Calculated properties

thermal ALD growth of Rh on the (211) face of rhodium by successive exposures to (η5-cyclopentadienyl)bis(η2-ethene)rhodium, O3 and H2, doses: 10 Pa for 2 s then 100 Pa for 10 s then 100 Pa for 10 s, with 5 s purges | a mean-field microkinetic model on RPBE//rev-vdW-DF2 (worse than guessing on published processes) (remark: this model missed its lab check; every site acts as a step edge in the model; the precursor already loosens a ligand as it lands; the model has no sink for the precursor's carbon, so any that stays limits growth; saturation is unsure, as dense layers rebuild the surface; self-limited growth) | net Rh growth per cycle (200 °C) 0.83 atoms/nm² | net Rh growth per cycle (300 °C) 0.50 atoms/nm²